First-principles data

Compound & Case & Functional & Remark & Al 2p3/2 XPS binding energy referred to the vacuum level of the surface before adsorption and calibrated to a single measured peak [eV] \\
\hline
bare, unpassivated (0001) surface of the α polymorph of Al₂O₃ & surface Al atom (bonded to H and 3 O; 0.6 Å above the adsorbate-free surface's top heavy atom) beside reacted trisilylamine (split into H8NSi3 (on Al and O) and H (on Al)), adsorbed at an areal density of 0.73/nm² & PBEsol ΔSCF on r2SCAN+rVV10 geometries & its lab check passed, but had no case like this; its calibration, in a metal, may not carry over; other products may be lower & 77.56 \\